Calculated properties

crystal & symmetry & functional & theoretical band gap E$_g$ [eV] \\
\hline
ordered Hf$_{0.5}$Ti$_{0.5}$S$_{1.5}$Se$_{0.5}$ & Pm & HSE12 & 1.00 \\